formula, space group, functional, remark, ΔEf [eV/atom], expt.
tetragonal Sr2RuNbO6, P4/mmm, PBE, -, -2.41, -
rhombohedral Pb2Zn5STe6, R3m, PBE, -, -0.38, -
trigonal In4N3As, P3m1, SevenNet-l3i5 (machine-learned potential), -, 0.13, -
corundum-type indium(III) oxide, -, PBEsol, doubtful: it includes the strain energy of another functional's geometry, -1.62, "formation enthalpy = -925.92 kJ/mol (α, 298 K)"
hexagonal Ga2SbBN4, P-6m2, r2SCAN, doubtful: it includes the strain energy of another functional's geometry, 0.82, -
monoclinic Hf3SiO8, P2/m, PBE, doubtful: it includes the strain energy of another functional's geometry, -3.24, -
tetragonal HfPbSi2O8, I-4m2, MACE-MPA-0 (machine-learned potential), -, -2.60, -
tetragonal Pb3Mn2O7, I4/mmm, PBE+U, -, -1.59, -
trigonal VHf2S3Se3, P3m1, PBEsol, doubtful: it includes the strain energy of another functional's geometry, -1.23, -
trigonal HfTa2C3, P-3m1, PBEsol, -, -0.82, -
rhombohedral yttria, R-3c, PBEsol, -, -3.60, "Y2O3 (cubic, Ia-3): formation enthalpy = -1905 kJ/mol (298 K)"
tetragonal ZrW2N3, I4/mmm, optB86b-vdW, -, -0.62, -
trigonal ordered Ga0.5In0.5Sb, P3m1, r2SCAN, doubtful: it includes the strain energy of another functional's geometry, -0.21, -
orthorhombic Sr3Bi4, Fdd2, SevenNet-0 (machine-learned potential), -, -0.73, -
orthorhombic NaIO2Br2, Cmcm, LAK, doubtful: it includes the strain energy of another functional's geometry, -0.85, -
rhombohedral ordered Ga0.2Sc0.8N, R-3m, PET-OMat-S (machine-learned potential), -, -1.57, -
tetragonal K2SiBrI5, I4mm, MACE-MPA-0 (machine-learned potential), -, -0.97, -
In2GaAlSe6, R3, PBEsol, -, -0.53, -
CdHgZnTe3, P3m1, r2SCAN, -, -0.42, -
hexagonal Bi2GaInS6, P-6m2, PBE, -, -0.37, -
hexagonal germanium selenide, P6_3mc, PBE, doubtful: it includes the strain energy of another functional's geometry, -0.13, GeSe (Pnma): formation enthalpy = -50.3 kJ/mol (298.15 K)
rhombohedral Sc2InGa2N5, R3m, LDA, -, -1.27, -
monoclinic YScN2, Cm, rev-vdW-DF2, doubtful: it includes the strain energy of another functional's geometry, -1.98, -
tetragonal Al2CoNi, P4/mmm, LDA, -, -0.69, -
trigonal RuIr, P-3m1, PBEsol, -, -0.02, -
NiAg2Cu4, I4mm, PBEsol, -, 0.06, -
SnSi4C5, I-4m2, PBEsol, -, 0.01, -
MgSnN2, R3m, PBE+D3(BJ), -, -0.36, -
rhombohedral AlIn3SbN3, R3m, MACE-MPA-0 (machine-learned potential), -, 0.02, -
trigonal VPtS2Se2, P3m1, PBE+D3(BJ), -, -0.56, -
orthorhombic LiInB2C2, Imm2, PET-OMAD-S (machine-learned potential), -, 0.02, -
monoclinic Ga5AlP5As, Cm, PBE+D3(BJ), doubtful: it includes the strain energy of another functional's geometry, -0.24, -